Simulation summary

With vdW-DF3-opt2, we obtain for ordered BaLa3Te1.5S2.5 in Imm2 (remark: doubtful: it includes the strain energy of another functional's geometry) a heat of formation of -1.95 eV atom⁻¹.